First-principles data

SrCa2In2Ge [#63] (crystal structure from r²SCAN, cell edges a, b, c in order of increasing length) was studied in r2SCAN + SOC + Boltzmann transport with a constant mean free path (remark: the same calculation in r2SCAN missed its lab check; so anisotropic that a polycrystal's value can lie far from the mean), where its ordinary weak-field Hall coefficient at 295 K (negative if electron-like) (field along a) equals 55.0 ×10⁻¹⁰ m³/C, its ordinary weak-field Hall coefficient at 295 K (negative if electron-like) (field along b) equals -3.42 ×10⁻¹⁰ m³/C, its ordinary weak-field Hall coefficient at 295 K (negative if electron-like) (field along c) equals -6.97 ×10⁻¹⁰ m³/C and its ordinary weak-field Hall coefficient at 295 K (negative if electron-like) (averaged over directions) equals 14.9 ×10⁻¹⁰ m³/C.